Calculated properties

Compound	Space group	Method	Isotropic aggregate VS [km/s]	θD^el [K]
Zr2PN	P4/mmm, no. 123	DFT (PBEsol)	4.089	548.1
K2NaIBr2	Immm, no. 71	PET-OMat-S (machine-learned potential)	1.564	155.9
La2OS2	Ibam, no. 72	DFT (PBEsol)	2.415	289.1
CdZn4S3Te2	Imm2, no. 44	DFT (PBEsol)	2.204	256.5
In2Al5As7	I-4m2, no. 119	DFT (PBEsol)	2.841	325.6
Au4Se4Br3F	P1, no. 1	DFT (PBEsol)	1.001	110.3
Hf2TiO6	C2/m, no. 12	DFT (PBEsol)	2.917	409.2
Cu2InGaS4	I-4, no. 82	PET-OMAD-S (machine-learned potential)	2.410	299.5
In2Al2PSb3	P-4m2, no. 115	r2SCAN meta-GGA	2.519	269.0
Hg4TeSe3	P-43m, no. 215	DFT (PBEsol)	1.312	141.3
Ba4Si3GeO12	P1, no. 1	rigid-ion Morse (force field)	2.117	274.3
In5P3As2	I-4m2	r2SCAN meta-GGA	2.522	279.6
GaAlAsN	P3m1, no. 156	DFT (PBEsol)	2.758	362.0
Cs3RbAuI2Cl	Pm	SevenNet-l3i5+D3(BJ) (machine-learned potential)	0.960	88.29
Ra4Sr2Se3S3	C2, no. 5	PET-MAD-S 1.6+D3(BJ) (machine-learned potential)	1.996	203.9
Be3CdSe2Te2	Fmm2	MACE-MPA-0 (machine-learned potential)	2.501	292.1
BeSiP2	Pna2_1, no. 33	HISS	5.676	733.0
HfTiTa8Mo2	P-1	PET-MAD-S 1.6 (machine-learned potential)	1.913	244.3
Hf3Ta3Sn2	R32, no. 155	PET-OMat-S (machine-learned potential)	1.521	187.5
CsRbAu2Te2Se4	C2, no. 5	PET-OMat-S (machine-learned potential)	0.975	98.62
Al3GaSb2Bi2	Fmm2	MACE-MPA-0 (machine-learned potential)	1.976	208.6
ScPb2NbO6	Amm2, no. 38	DFT (PBEsol)	2.503	347.9
Sc2GeS4	C2/m, no. 12	DFT (PBEsol)	3.156	379.5
BaSrSn2Te4	P2/m, no. 10	DFT (PBEsol)	1.928	194.7
Ir4Pt2NiRhAl4	I4mm, no. 107	DFT (PBEsol)	2.530	354.6
RbK3AuICl2	Pm, no. 6	MACE-MPA-0 (machine-learned potential)	1.452	143.0
PbCrF6	R-3m	DFT (PBEsol)	1.748	251.7
W3Pt6Co2Cu	Cmmm, no. 65	SevenNet-l3i5 (machine-learned potential)	2.310	316.9
Lu3Pd6Ag2Au	C2/m, no. 12	PET-OMat-S (machine-learned potential)	2.020	259.2
MgGaAlSeS2Te	P1	PET-OMAD-S+D3(BJ) (machine-learned potential)	2.210	255.5
Ga3B2P5	Imm2, no. 44	DFT (PBEsol)	4.387	570.0
CaO3	Aea2	DFT (PBEsol)	2.953	432.4